Calculations on LiTl2As (space group #160) with DFT-r2SCAN yield a density of 7.64 g/cm³, an energy above competing phases of 13 meV/atom, a cohesive energy of 2.43 eV/atom and a states at Fermi level of 0.17 per eV per atom.
Calculations on BaPd6Ga4 (space group #187) with DFT-r2SCAN yield a density of 9.27 g/cm³, an energy above competing phases of 20 meV/atom, a cohesive energy of 4.15 eV/atom and a states at Fermi level of 0.41 per eV per atom.
Calculations on Ta2W5 (space group #166) with DFT (LDA) yield a density of 19.20 g/cm³, an energy above competing phases of 3 meV/atom and a states at Fermi level of 0.40 per eV per atom.
With DFT-r2SCAN, we obtain for Pd2TlIn2 (space group #164) a density of 10.37 g/cm³, an energy above competing phases of 70 meV/atom, a cohesive energy of 3.40 eV/atom and a states at Fermi level of 0.37 per eV per atom.
Calculations on CaZnOS (calcium zinc oxysulfide) (space group #186) with DFT-r2SCAN yield a density of 3.70 g/cm³, an energy above competing phases of 8 meV/atom and a cohesive energy of 4.42 eV/atom. In the lab, CaZnOS (P63mc) shows a density of 3.66 g/cm³ (hexagonal, calculated from lattice parameters).
With r2SCAN+rVV10, we obtain for MgSnBi2 (space group #122) a density of 6.27 g/cm³, an energy above competing phases of 97 meV/atom, a cohesive energy of 2.60 eV/atom and a states at Fermi level of 0.00 per eV per atom.
With r2SCAN+rVV10, we obtain for CaBiO3 (space group #146) a density of 6.72 g/cm³, an energy above competing phases of 15 meV/atom and a cohesive energy of 4.73 eV/atom.
Calculations on TaNb2O6 (space group P21/c) with DFT-r2SCAN yield a density of 7.30 g/cm³, an energy above competing phases of 38 meV/atom and a cohesive energy of 7.02 eV/atom.
With DFT-r2SCAN, we obtain for Tb7CoI12 (space group R-3) a density of 5.89 g/cm³ and an energy above competing phases of -12 meV/atom.
With DFT-r2SCAN, we obtain for Y7MnAl24O48 (space group P1) a density of 4.09 g/cm³, an energy above competing phases of 58 meV/atom and a cohesive energy of 6.55 eV/atom.
With DFT-r2SCAN, we obtain for Hf2N (dihafnium nitride) (space group #58) (spin polarisation off) a density of 13.41 g/cm³, a cohesive energy of 7.19 eV/atom and a states at Fermi level of 0.375 per eV per atom.
With DFT-r2SCAN, we obtain for BaLa2O4 (space group #62) a density of 6.34 g/cm³, an energy above competing phases of -13 meV/atom and a cohesive energy of 6.47 eV/atom.
With DFT-r2SCAN, we obtain for Mg4Al6O12Te (space group #217) a density of 2.93 g/cm³, an energy above competing phases of 33 meV/atom and a cohesive energy of 5.85 eV/atom.
Calculations on BaPd2Zn3 (space group #63) with r2SCAN+rVV10 yield a density of 7.72 g/cm³, an energy above competing phases of 2 meV/atom, a cohesive energy of 3.21 eV/atom and a states at Fermi level of 0.49 per eV per atom.
With DFT-r2SCAN, we obtain for Eu5Pt2 (space group C2/c) a density of 8.83 g/cm³, an energy above competing phases of -4 meV/atom, a cohesive energy of 3.92 eV/atom and a states at Fermi level of 0.77 per eV per atom.
Calculations on LiBaSb (space group #62) with DFT-r2SCAN yield a density of 4.74 g/cm³, an energy above competing phases of 10 meV/atom and a cohesive energy of 3.19 eV/atom.
With r2SCAN+rVV10, we obtain for Ti3TaC2 (space group R-3m) a density of 7.27 g/cm³, an energy above competing phases of 65 meV/atom, a cohesive energy of 7.12 eV/atom and a states at Fermi level of 0.72 per eV per atom.
Calculations on KYGeS4 (space group #4) with DFT-r2SCAN yield a density of 3.05 g/cm³, an energy above competing phases of -20 meV/atom and a cohesive energy of 4.42 eV/atom.
With DFT-r2SCAN, we obtain for sillenite Bi12CoO20 a density of 9.07 g/cm³, an energy above competing phases of 1 meV/atom and a cohesive energy of 3.97 eV/atom.
With DFT-r2SCAN, we obtain for LaVGe3 (space group #194) a density of 6.86 g/cm³, an energy above competing phases of -45 meV/atom, a cohesive energy of 4.69 eV/atom and a states at Fermi level of 0.12 per eV per atom.
Calculations on NiVO4 (space group #15) with DFT-r2SCAN yield a density of 4.35 g/cm³, an energy above competing phases of 61 meV/atom and a cohesive energy of 5.30 eV/atom.
With r2SCAN+rVV10, we obtain for AgInSnSe4 (space group I-4) a density of 5.59 g/cm³, an energy above competing phases of 5 meV/atom and a cohesive energy of 3.32 eV/atom.
With r2SCAN+rVV10, we obtain for HgCd2Se2S (space group Imm2) a density of 6.21 g/cm³, an energy above competing phases of 29 meV/atom and a cohesive energy of 2.54 eV/atom.
Calculations on Ba8V7O22 (space group #166) with DFT-r2SCAN yield a density of 5.42 g/cm³, an energy above competing phases of 0 meV/atom and a cohesive energy of 6.05 eV/atom.
With DFT-r2SCAN, we obtain for Tb4ZnSi3 (space group Pmm2) a density of 7.26 g/cm³, an energy above competing phases of 7 meV/atom and a states at Fermi level of 0.45 per eV per atom.
Calculations on monazite lanthanum chromate(V) with r2SCAN+rVV10 yield a density of 5.21 g/cm³, an energy above competing phases of -2 meV/atom and a cohesive energy of 6.11 eV/atom.
Calculations on α-manganese molybdate with DFT-r2SCAN yield a density of 4.21 g/cm³, an energy above competing phases of 23 meV/atom and a cohesive energy of 5.51 eV/atom. When MnMoO4 (C2/m) is measured, the density is 4.05 g/cm³.
With DFT-r2SCAN, we obtain for ordered PrTe0.75Se0.25 (space group #166) a density of 6.74 g/cm³, an energy above competing phases of 9 meV/atom and a states at Fermi level of 0.45 per eV per atom.
With DFT-r2SCAN, we obtain for V2FeB2 (space group #127) a density of 6.36 g/cm³, an energy above competing phases of 48 meV/atom, a cohesive energy of 5.95 eV/atom and a states at Fermi level of 0.40 per eV per atom.
Calculations on RbFeTi3O8 (space group #8) with r2SCAN+U yield a density of 4.41 g/cm³ and an energy above competing phases of 14 meV/atom.
Calculations on Y4O4S3 (space group #38) with DFT-r2SCAN yield a density of 4.61 g/cm³, an energy above competing phases of 27 meV/atom and a cohesive energy of 6.51 eV/atom.
With DFT-r2SCAN, we obtain for Zr3Sb (space group #82) a density of 7.07 g/cm³, an energy above competing phases of -18 meV/atom, a cohesive energy of 5.47 eV/atom and a states at Fermi level of 0.60 per eV per atom.